First-principles data

Calculations on F on As's site in zinc-blende AlAs in F-43m (neutral, F relaxed off the site, like an interstitial beside a vacancy) with DFT-r2SCAN yield a F off-site displacement Δr of 1.31 angstrom.

With DFT-r2SCAN, we obtain for F on the P site (F_P) in zinc-blende aluminium phosphide in F-43m (neutral, F relaxed off the site, like an interstitial beside a vacancy) a F off-site displacement Δr of 1.25 angstrom.

With DFT-r2SCAN, we obtain for substitutional F (F_C) in carbon in Fd-3m (charge +1) a F off-site displacement Δr of 0.32 angstrom.

Calculations on F on the O site (F_O) in β-gallia (threefold (two octahedral Ga neighbors) O site, charge +1) with DFT-r2SCAN yield a F off-site displacement Δr of 0.12 angstrom.

Calculations on F on the As site (F_As) in gallium(III) arsenide (charge +2, F relaxed off the site) with DFT-r2SCAN yield a F off-site displacement Δr of 0.80 angstrom.

Calculations on F on the As site (F_As) in cubic boron monoarsenide (neutral, F relaxed off the site) with DFT-r2SCAN yield a F off-site displacement Δr of 0.73 angstrom.

Calculations on F on O's site in alpha-Al2O3 in R-3c (charge +1) with DFT-r2SCAN yield a F off-site displacement Δr of 0.12 angstrom.